Simulation summary

* a-In–Ga–Zn–O with cation ratio In:Ga:Zn = 2:1:1, defectless: r²SCAN (remark: such values missed their lab check; a learned potential made the glass) highest average absolute ⁶⁷Zn quadrupole coupling constant C_Q of 8 quenched models 26.0 MHz, 1σ scatter of the mean quadrupole coupling constant magnitude C_Q of ⁶⁷Zn over 8 quenched samples 2.2 MHz, gallium-71 mean absolute C_Q (average of 8 quenched samples) 16.1 MHz, mean size of the quadrupole coupling C_Q of ⁷¹Ga, lowest of 8 quenched samples 13.9 MHz, mean size of the quadrupole coupling C_Q of ⁷¹Ga, highest of 8 quenched samples 17.5 MHz, 1σ dispersion of the mean absolute C_Q(⁷¹Ga) over 8 quenched samples 1.2 MHz